Computed values

Within r²SCAN, Fe2Cu4Al5In3 (C2) is found to have an average nearest-neighbor distance around Al (CN = 11) of 2.776 Å and an average nearest-neighbor distance around In (CN = 11) of 2.822 Å.